Calculated properties

According to SevenNet-l3i5 (machine-learned potential), NbW3 (Fm-3m, #225) has a ΔEf of -0.07 eV per atom.
In the lab, BiB3O6 (C2) shows a static permittivity of 13.8 (α, single crystal, 298 K, component eps33, constant stress). According to PBEsol, BIBO (BIBO) has a static relative permittivity of 8.5.
According to Stillinger-Weber (force field), Zn3S2Se (Cm) (Imm2 order) has a volume per atom of 21.0 Å³/atom.
According to MACE-MPA-0 (machine-learned potential), Mg4MnO5 (I4/mmm, #139) (remark: without LO-TO splitting) has an ω_max(Γ) of 516 1/cm.
According to PET-OMAD-S+D3(BJ) (machine-learned potential), Se2Te3Zn5 (I-4m2, #119) (remark: without LO-TO splitting) has an ω_max(Γ) of 228 1/cm.
At the r2SCAN level, Sr3CoMnO6 (R-3c) shows a largest atomic spin magnetic moment of 3.930 Bohr magnetons.
According to PET-OMat-S (machine-learned potential), Cu2GaInO4 (P-3m1, #164) (+2.4% biaxial strain parallel to (10-10)) has a lowest ω_opt(Γ) (< 0 if imaginary) of 47.19 1/cm.
At the r2SCAN+D3(BJ) level, GaAlAsSb (R3m) (+2% biaxial strain in the (10-10) plane) shows a strain energy of 8.214 meV atom⁻¹ and a mean in-plane normal stress in the tension-positive convention of 2.612 GPa.
According to r2SCAN, CoNiO2 (P2/m, #10) has a largest atomic spin magnetic moment of 2.537 Bohr magnetons.
According to PET-OMat-S+D3(BJ) (machine-learned potential), C4PbSi3 (P3m1, #156) has a lowest ω_opt(Γ) (< 0 if imaginary) of 80.56 1/cm.
At the PBE level, alpha-sodium vanadium trioxide shows a hole effective mass (harmonic mean over directions) of 6.055 m0.
According to MACE-MPA-0+D3(BJ) (machine-learned potential), InLuO3 (R32, #155) has a volume per atom of 13.3 Å³/atom.
According to vdW-DF-cx, AuPdSn2 (P-3m1) has a ΔEf of -0.30 eV per atom.
At the LDA level, B2 TiRu (Pm-3m) (-1.6% biaxial strain in the (110) plane) shows an average DOS within approximately ±0.2 eV of the Fermi level of 0.275 states/eV per atom and a Fermi-surface average of vF of 6.795 10⁵ m/s.
According to HSE06, Sn3Ge4Si5 (P3m1) (-1% biaxial strain in the (0001) plane) has a theoretical energy gap of 0.00 eV.
At the SevenNet-0+D3(BJ) (machine-learned potential) level, HfSSe (P3m1, #156) shows a Hill shear modulus of 25.50 GPa, a Young's modulus (Voigt–Reuss–Hill average) of 64.27 GPa, an elastic stiffness constant C11 of 115.6 GPa, an elastic stiffness constant C12 of 33.95 GPa, an elastic stiffness constant C13 of 17.49 GPa and an elastic stiffness constant C33 of 59.60 GPa.